LuLaS$_{2}$ (No. 166)
functional: PBEsol+SOC
calculated VBM–CBM gap: 0.00 eV

HgLaPO (No. 129)
functional: HSE06
incompressibility: 72 GPa

NiFeTi$_{4}$ (No. 123)
functional: r²SCAN+SOC
N(E) within ~0.2 eV of E$_{F}$: 0.833 states/eV per atom

LaNaSSe (No. 160)
functional: r2SCAN
m$_{h}$* (harmonic average over directions): 1.403 mₑ

ZnSrBaN$_{2}$ (No. 107)
functional: LDA
calculated VBM–CBM gap: 0.62 eV

V$_{2}$MoC$_{2}$ (No. 166), at the lattice parameters of ZrV$_{2}$C$_{2}$
functional: r2SCAN
N(E) within ~0.2 eV of E$_{F}$: 0.819 states/eV per atom

Ag2ZnSiTe4 (I-42m)
functional: PET-OMat-S (machine-learned potential)
G$_{H}$: 15.71 GPa
Young's modulus E in the Hill approximation: 41.63 GPa
c$_{11}$: 52.55 GPa
c$_{12}$: 31.84 GPa
c$_{13}$: 33.70 GPa
c$_{33}$: 54.45 GPa

ordered In$_{0.5}$Al$_{0.5}$Sb$_{0.25}$As$_{0.75}$ (No. 115), uniaxial strain ε = -1.5% along [001]
functional: MACE-MPA-0 (machine-learned potential)
remark: without LO-TO splitting
highest phonon wavenumber at q = 0 (without LO–TO splitting): 318 cm^-1

SnInAg$_{10}$ (No. 12), biaxially strained by -3% in the (001) plane
functional: PBEsol
remark: doubtful
N(E) within ~0.4 eV of E$_{F}$: 0.308 states/eV per atom
energy relative to the unstrained structure: 6.866 meV/atom

Bi$_{2}$CuRuO$_{6}$ (No. 146)
functional: HISS
remark: not the ground state; doubtful
V/N: 13.4 Å3/atom

InZrSc$_{2}$ (No. 123), biaxially strained by -2% in the (001) plane
functional: r²SCAN+D3(BJ)-ATM
N(E) within ~0.2 eV of E$_{F}$: 0.862 states/eV per atom
mean Fermi speed: 3.023 10⁵ m/s
average in-plane stress (tensile positive): -1.259 GPa

Sn$_{3}$Te$_{4}$ (No. 166)
functional: r²SCAN+rVV10
V/N: 31.9 Å3/atom

CdAg$_{2}$SiSe$_{2}$S$_{2}$ (No. 7)
functional: AM05
electron effective mass: 0.14 mₑ

TaWVO$_{6}$ (No. 102)
functional: r2SCAN
remark: not the ground state
E$_{form}$: -2.58 eV atom⁻¹

ZnPd$_{3}$Ag$_{2}$ (No. 123)
functional: PBEsol
remark: without LO-TO splitting
highest phonon wavenumber at q = 0 (without LO–TO splitting): 227 cm^-1

Ru$_{2}$MoV$_{3}$ (No. 123)
functional: SG4
N(E) within ~0.2 eV of E$_{F}$: 0.948 states/eV per atom

Pd2InF8 (C2/m), -1% uniaxial strain along [010]
functional: HISS
calculated VBM–CBM gap: 0.00 eV

Ga$_{6}$AsP$_{3}$Sb$_{2}$ (No. 1)
functional: HSE12s
calculated VBM–CBM gap: 1.37 eV

Ta$_{2}$BaO$_{6}$ (No. 162), biaxially strained by -0.8% in the (0001) plane
functional: HSE06
calculated direct band gap: 6.175 eV
experiment: unstrained Ta2BaO6 (tetragonal, P4/mbm): band gap = 3.8 eV

HfTaSi (P4/nmm)
functional: PET-OMat-S (machine-learned potential)
c$_{44}$: 81.26 GPa
ν (Hill average): 0.328

SrHOI (P63mc), at 1.5 GPa
functional: HSE06
calculated direct band gap: 4.779 eV

InIrCa$_{2}$N (No. 123)
functional: LDA
N(E) within ~0.4 eV of E$_{F}$: 0.455 states/eV per atom

HPbSeCl (No. 12)
functional: HSE06
calculated VBM–CBM gap: 2.43 eV

Ru$_{2}$CaGe$_{2}$ (No. 139)
functional: HISS
N(E) within ~0.2 eV of E$_{F}$: 0.162 states/eV per atom

In$_{2}$C$_{3}$N$_{6}$ (No. 12), uniaxial strain ε = -3% along [100]
functional: HLE17
calculated VBM–CBM gap: 1.84 eV

AlInZnSe$_{4}$ (No. 82)
functional: r2SCAN
m$_{h}$* (harmonic average over directions): 0.396 mₑ
highest phonon frequency at q = 0 for the cell used in the calculation: 362.9 cm^-1

CuSrO$_{6}$I (No. 149), uniaxial strain ε = -0.75% along [1$\bar{1}$00]
functional: PBEsol+SOC
magnetization M: 0.22 Bohr magnetons per atom

CdMgSrH$_{6}$ (No. 149)
functional: SCAN+rVV10
remark: doubtful: the cell and its end members may not have kept one structure
excess enthalpy over a mechanical mixture of P$\bar{3}$1m SrMg$_{2}$H$_{6}$ and P$\bar{3}$1m SrCd$_{2}$H$_{6}$: -1.638 meV/atom

Fe$_{3}$N$_{2}$ (No. 139), uniaxial ε_[100] = +1.5%, ε$_{⊥}$ = 0
functional: WC
remark: not the ground state
N(E) within ~0.4 eV of E$_{F}$: 1.177 states/eV per atom
maximum atom-resolved spin moment: 2.460 μB

TaAlCa$_{2}$O$_{6}$ (No. 225)
functional: BLYP
m$_{h}$* (harmonic average over directions): 1.163 mₑ

SnYMg$_{2}$N (No. 123)
functional: PET-OMat-S (machine-learned potential)
remark: without LO-TO splitting
highest phonon wavenumber at q = 0 (without LO–TO splitting): 384 cm^-1

NiFePt$_{2}$Ca$_{4}$N$_{2}$ (No. 139), biaxially strained by +0.8% in the (001) plane
functional: r²SCAN+rVV10
calculated VBM–CBM gap: 0.00 eV